Calculated properties

At the r²SCAN ΔSCF on r²SCAN+rVV10 geometries level, a surface Zn atom (bonded to 4 O; 1.6 Å below the adsorbate-free surface's top heavy atom) beside the adsorbed product of the step Ta(NMe2)5 → Ta(NMe2)4* + NMe2* on bare a-InGaZnO₄ (adsorbed at an areal density of 0.86/nm²) (remark: its lab check passed, but had no case like this; one small patch, and a learned potential made the glass; its calibration, in a metal, may not carry over; the product may have lower forms) shows a Zn 2p3/2 BE (vs. E_vac of the adsorbate-free surface, one-point calibration to experiment) of 1027.06 eV.

At the PBEsol ΔSCF on r²SCAN+rVV10 geometries level, fluorinated wurtzite ZnO(0001), with 5.6 bridging F per nm² (remark: its lab check passed, but had no case like this; the slab has an unscreened polarization field; its calibration, in a metal, may not carry over) shows a binding energy Eb of the 2p3/2 level of interior zinc approximately 5 Å deep (with respect to the vacuum level, aligned to one measured peak) of 1026.69 eV.